Computed values

| formula | space group | case | theory | remark | average electron effective mass [m_0] | lab value |
|---|---|---|---|---|---|---|
| TiSiO4 | #26 | - | PBE | doubtful | 2.20 | - |
| cinnabar (HgS) | - | - | PBEsol | - | 0.79 | HgS (sphalerite, F-43m): electron mass 0.045 m_e |
| Ta2O5 | Cm | +1.5% shear strain between [010] and [001] | r2SCAN | - | 2.33 | - |
| Ba2ScNbO6 | Pmm2 | - | WC | - | 0.81 | - |